First-principles data

compound; symmetry; theory; reflectance at 589 nm [%]; refractive index at 589 nm; extinction coefficient at 589 nm; refractive index at 193 nm; extinction coefficient at 193 nm
L12 Pt₃Sn; No. 221; LDA; 62.85; 4.975; 4.227; 1.980; 2.164